With DFT (r2SCAN), we obtain for ZrCoCu2 (Fmmm) an elastic Debye temperature θD of 338.0 K.

Calculations on SnAgFrCl5F (P1) with hybrid DFT (HSE06) yield an elastic Debye temperature θD of 104.4 K.

Calculations on Zn3BeS2Se2 (R3m) with DFT (PBEsol) yield an elastic Debye temperature θD of 345.1 K.

Calculations on Pb6Se5 (C2/m) with DFT (PBEsol) yield an elastic Debye temperature θD of 151.8 K.

With hybrid DFT (HSE06), we obtain for Al2Ni4Hf4SbAs (I-4) an elastic Debye temperature θD of 384.4 K.

Calculations on Al6Rh3Co2Ru (Pmm2) with DFT (r2SCAN) yield an elastic Debye temperature θD of 587.5 K.

With SevenNet-0 (machine-learned potential), we obtain for Ga4ZnLiCo6 (I4/mmm) an elastic Debye temperature θD of 354.1 K.

Calculations on Sc2SeS (R3m) with DFT (PBEsol) yield an elastic Debye temperature θD of 466.4 K.